Simulation summary

compound, functional, volume [Å3/atom]
Heusler Pd2HfSn, DFT-r2SCAN, 17.6